At the ωB97M-V//r2SCAN+rVV10 level, AlEt3 adsorbed on Si0.5Ge0.5(100)-(2×1), with one Cl on each dimer atom (coverage 0.82 per nm², intact) (remark: not checked against measurements; one random arrangement of the alloy; counts from the monomer, though the vapour can be largely dimers; at best metastable, as a reacted form is lower in r2SCAN+rVV10) shows an adsorption energy (negative if bound) of -0.66 eV.
According to rev-vdW-DF2//r2SCAN+rVV10, pyridine adsorbed on bare tetragonal SrTiO3(001), SrO-ended (coverage 0.83 per nm², intact) (remark: the real surface's reconstruction is left out) has an adsorption energy (negative if bound) of -0.64 eV.
According to rev-vdW-DF2, AsH3(ads) on clean Cu(100) (coverage 0.99 per nm², intact) (remark: the same calculation in r2SCAN+rVV10 missed its lab check) has an adsorption energy (negative if bound) of -0.63 eV.
At the RPBE//rev-vdW-DF2 level, WOF4 adsorbed on Si-terminated tetragonal WSi2(112) precovered with 5.6 I per nm² (1.24 nm² cell) (remark: the same calculation in rev-vdW-DF2 missed its lab check on clean surfaces; the surface itself rearranges; the layer has a lower arrangement that the search missed; may include a further rebuilding of the surface) shows an adsorption energy E_ads (negative = bound) of 0.26 eV.
According to r2SCAN+rVV10//rev-vdW-DF2, MoO2Cl2 adsorbed on Mo(321) with an Al precoverage of 5.4 nm⁻² (1.11 nm² cell) (remark: the same calculation in rev-vdW-DF2 missed its lab check on clean surfaces; it may split as it lands) has an adsorption energy E_ads (negative = bound) of -5.64 eV.
At the RPBE//rev-vdW-DF2 level, atomic I adsorbed on Co/Si-terminated CoSi(100) precovered with 3.2 Me-amd per nm² (1.56 nm² cell, Me-amd: N,N'-dimethylacetamidinate) (remark: the same calculation in rev-vdW-DF2 missed its lab check on clean surfaces; the layer has a lower arrangement that the search missed) shows an adsorption energy E_ads (negative = bound) of -1.48 eV.
According to r2SCAN+rVV10//rev-vdW-DF2, AlClI2 adsorbed on the Al/Cu-terminated (001) surface of η2-CuAl, indexed with b < c < a (remark: the same calculation in rev-vdW-DF2 missed its lab check) has an adsorption energy E_ads (negative = bound) of -2.53 eV and a ΔE_form (ref. Al(s), HCl(g), HI(g), H2(g)) of -5.45 eV.
According to rev-vdW-DF2//r2SCAN+rVV10, RuCp2 adsorbed on β-Si3N4(0001) with 6.0 Si-H and 6.0 NH per nm² (coverage 0.67 per nm², intact) (remark: not checked against measurements) has an adsorption energy (negative if bound) of -0.53 eV.
At the rev-vdW-DF2 level, atomic Cl on Al–Co-terminated CoAl(110) in the presence of 14.3 adsorbed Al per nm² (0.91 nm² cell) (remark: this method missed its lab check on clean surfaces) shows an adsorption energy E_ads (negative = bound) of -4.22 eV and a coverage-induced change in adsorption energy from the clean surface (positive if weaker) of -0.40 eV.
At the r2SCAN+rVV10 level, BF3 adsorbed on bare AlN(10-10) (coverage 1.08 per nm², intact) (remark: not checked against measurements; at best metastable, as a reacted form is lower in r2SCAN+rVV10; a bond of the surface opens) shows an adsorption energy (negative if bound) of -0.56 eV.
At the RPBE//rev-vdW-DF2 level, AlH(N(CH3)2)2(ad) on the (110) face of RuAl ending in a mixed Al–Ru layer (remark: the same calculation in rev-vdW-DF2 missed its lab check) shows an adsorption energy E_ads (negative = bound) of -1.77 eV and a ΔE_form (ref. Al(s), CH4(g), NH3(g), H2(g)) of 2.78 eV.
According to optB88-vdW//rev-vdW-DF2, CH3CH2I adsorbed on Ru(0001) precovered with 1.3 dmpd per nm² (1.59 nm² cell, dmpd: 2,4-dimethylpentadienyl) (remark: the same calculation in rev-vdW-DF2 missed its lab check on clean surfaces) has an adsorption energy E_ads (negative = bound) of -1.29 eV.
According to optB88-vdW//rev-vdW-DF2, CH3CHCH2/Si-covered δ-Ni2Si(100) (b < a < c, Ni-terminated, 13.4 Si/nm²) (1.05 nm² cell) (remark: the same calculation in rev-vdW-DF2 missed its lab check on clean surfaces; the surface itself rearranges) has an adsorption energy E_ads (negative = bound) of -1.82 eV and a coverage-induced change in adsorption energy from the clean surface (positive if weaker) of -0.45 eV.
At the rev-vdW-DF2 level, Si3H8 adsorbed on Si-terminated IrSi(011) (axes b < a < c) precovered with 4.4 PF3 per nm² (1.57 nm² cell) (remark: this method missed its lab check on clean surfaces) shows an adsorption energy E_ads (negative = bound) of -0.40 eV.
According to rev-vdW-DF2//r2SCAN+rVV10, H2O2 adsorbed on amorphous Al2O3 with 7.2 F per nm² (coverage 0.90 per nm², intact) (remark: not checked against measurements; one small patch, and a learned potential made the glass; the surface is metastable, as it has a lower form; a bond of the surface opens) has an adsorption energy (negative if bound) of -1.21 eV.
According to rev-vdW-DF2, Al(CH3)3 adsorbed on Al/Ir-terminated IrAl(110) precovered with 9.8 F per nm² (1.02 nm² cell) (remark: this method missed its lab check on clean surfaces; the surface itself rearranges; the layer rearranges into a higher form than its reference, and a lower one may exist; an adsorbed state may be short-lived; it may split as it lands; the layer has a lower arrangement that the search missed; the search may have missed a lower arrangement of the layer; may include a further rebuilding of the surface) has an adsorption energy E_ads (negative = bound) of -2.56 eV.